wurtzite GaN with Dy on 4.17% of the cation sites, stress-free, one quasi-random Ga46Dy2N48 cell / r²SCAN (remark: not checked against measurements) / longitudinal sound speed along c at open circuit 7.71 km/s
yttrium-doped wurtzite AlN (25% of cation sites) with dopants only in alternate basal planes, variable-cell relaxation to zero stress, Al36Y12N48 supercell / HSE06 / longitudinal sound speed along c at open circuit 8.73 km/s
wurtzite GaN with Nd on 4.17% of the cation sites, stress-free, one quasi-random Ga46Nd2N48 cell / PBEsol (remark: not checked against measurements) / longitudinal sound speed along c at open circuit 7.56 km/s
wurtzite-structure ZnO containing 16.7 at.% lithium and 16.7 at.% yttrium relative to total cations, zero pressure, one Zn32Li8Y8O48 SQS / r2SCAN+rVV10 (remark: not checked against measurements) / longitudinal sound speed along c at open circuit 5.89 km/s